RPBE run on orthorhombic Tc2CoRu intermetallic (space group #63), pH: 0, face: (0 0 1) finished: OH adsorption potential (RPBE) = -0.34 V, electrosorption valence for OH adsorption with the RPBE functional = -1.3